{"formula": "c-elemental silicon", "case": "substitutional Zr atom", "xc": "r2SCAN", "distance between Zr and its nearest neighbor Si in the +2 charge state [Å]": 2.60, "Δr(Zr) from the lattice site, q = +2 [Å]": 0.95, "distance between Zr and its nearest neighbor Si in the +1 charge state [Å]": 2.57, "Δr(Zr) from the lattice site, q = +1 [Å]": 0.89, "distance between Zr and its nearest neighbor Si in the 0 charge state [Å]": 2.52, "Δr(Zr) from the lattice site, q = 0 [Å]": 0.95}
{"formula": "an isolated pair of neutral Nb and Mo atoms", "case": "lowest electronic state found, classical scattering by the repulsive part of the potential, by centre-of-mass energy", "xc": "scalar-relativistic r²SCAN", "remark": "not checked against measurements", "diffusion cross section at 100 eV [Å²]": 4.37, "diffusion cross section at 300 eV [Å²]": 2.97, "diffusion cross section at 1000 eV [Å²]": 1.72, "diffusion cross section at 3000 eV [Å²]": 0.904}